[r2SCAN+rVV10] S9Sc2Zr3 [R-3m], neutral S vacancy, S-rich conditions: formation energy = 3.74 eV
[r2SCAN meta-GGA] (0001)-oriented Al2Au14Ni43 surface [P-3]: Ead of O using r²SCAN = 2.83 eV, adsorption energy of OOH calculated with the r²SCAN functional = 4.39 eV, difference in adsorption energy (O minus OOH) at the r2SCAN level = -1.56 eV
[RPBE] (10-10)-oriented Rh2Y surface [P63/mmc]: RPBE molecular adsorption energy of N2 = -0.91 eV
[r2SCAN meta-GGA] C15b Cu4MgSn: net spin moment = 0.00 μB per atom